First-principles data

transition-state theory on r2SCAN+rVV10 predicts that the reaction Cu(acac)2 → Cu(acac)* + acac* (dissociative adsorption) on bare Ir(111) surface (in-plane supercell area 1.02 nm²) (remark: this method missed its lab check on barriers; a higher saddle may lie on the way; a lower path may exist; crowded by its periodic images; the saddle covers only a later part of the step) has a log10 of the rate constant of crossing the barrier in s⁻¹ (from the start of the path, 100 °C) of 11.4, a log10 of the rate constant of crossing the barrier in s⁻¹ (from the start of the path, 200 °C) of 11.6, a log10 of the rate constant of crossing the barrier in s⁻¹ (from the start of the path, 300 °C) of 11.8 and a log10 of the rate constant of crossing the barrier in s⁻¹ (from the start of the path, 400 °C) of 11.9.

transition-state theory on HSE06-D3(BJ)//r2SCAN+rVV10 gives the reaction H* + H* → H2(g) (recombinative desorption) at the two atoms of one dimer (C-H and C-H) on H-covered diamond(001)-2×1 (in-plane supercell area 1.01 nm²) (remark: r2SCAN+rVV10 missed its lab check on barriers; a spin crossing wasn't calculated; its electronic state is in doubt; the saddle may be that of another motion) a log10 of the rate constant of crossing the barrier in s⁻¹ (700 °C) of -7.6, a log10 of the rate constant of crossing the barrier in s⁻¹ (900 °C) of -3.7 and a log10 of the rate constant of crossing the barrier in s⁻¹ (1100 °C) of -0.9.